First-principles data

A (101)-oriented surface of tetragonal SrNi2P2 (space group No. 139) (top layer P, then Ni) was studied in r2SCAN, where its change in distance of the outermost P atoms from the slab midplane on relaxation equals 0.00 Å. The (0001) surface of KCd4As3 (space group R-3m) (ending in half a plane of K over As) was studied in r²SCAN+rVV10, where its change in distance of the outermost K atoms from the slab midplane on relaxation equals -0.33 Å.